{"compound": "Ge2 Hf1 Mo2 Zr1", "space_group": "I4mm, #107", "method": "DFT-r2SCAN", "remark": "without LO-TO splitting", "highest-frequency Γ mode without LO–TO splitting [cm^-1]": 262}
{"compound": "Ac1 Cs1 Te2", "space_group": "P63/mmc, #194", "method": "DFT-r2SCAN", "unit-cell parameter a [Å]": 4.899, "lattice constant c [Å]": 17.95, "calculated density [g/cm^3]": 5.476, "average distance from each atom to its closest neighbor [Å]": 3.494}